First-principles data

DFT (r2SCAN) predicts that Fr2NaRhF6 (#225) has a Rh 4d electron count per atom (filled states) of 7.1, a DOS-weighted average of E − E_VBM over occupied Rh 4d states of -1.71 eV, a F 2p electron count per atom (filled states) of 5.7 and a DOS-weighted average of E − E_VBM over occupied F 2p states of -3.76 eV.